GaNi2Pd [P4/mmm], +1.6% biaxial strain in the (110) plane by r²SCAN → strain normal to the (110) plane -1.168 %
N2TiW2Zr [Amm2] by r2SCAN+SOC → density of states within about 0.2 eV of the Fermi level 0.613 states/eV per atom
CdNaRbTe2 [I-4m2] by EV93 → mean electronic relative permittivity 5.347, long-wavelength refractive index (mean over directions) 2.312
Be2CdS5Zn2 [R3m], +1% biaxial strain in the (11-20) plane by r²SCAN → lowest optical phonon at the zone centre (negative if imaginary) 43.64 cm⁻¹
MgPt5 [Cmmm], +0.75% uniaxial strain along [100] by EAM (force field) → lowest optical phonon at the zone centre (negative if imaginary) 83.48 cm⁻¹
PbS4Zn3 [P-43m] by WC (remark: doubtful: it includes the strain energy of another functional's geometry) → energy of formation -0.6 eV/atom
Sr2ZrMnO6 [Fm-3m] by DD-PBE0 (remark: not the ground state) → largest spin moment on one atom 2.806 μB
GeMn2Ni [P4/mmm] by r2SCAN+rVV10 → density of states within about 0.4 eV of the Fermi level 0.639 states/eV per atom, spin polarisation near the Fermi level -19.80 %, largest spin moment on one atom 3.703 μB